DFT results

When the (110) surface of Fe2PtCo (Pmmm) (4.2 Å film) is calculated with DFT-PBEsol, the calculated band gap Eg is 0.00 eV.
We ran DFT-r2SCAN on a (111) slab of L12 Ni3Cu (6.0 Å film) and found that its calculated band gap Eg is 0.00 eV.